DFT results

compound; case; method; remark; quadrupole coupling C_Q of ¹⁷O [MHz]
underdense amorphous InGaZnO4 of density 5.24 g/cm³; O atom (bonded to 2 In and 1 Ga at 1.83 to 2.21 Å), defect-free, melt-quenched sample 7; HSE06 on r2SCAN geometries; "such values missed their lab check; a learned potential made the glass"; 5.88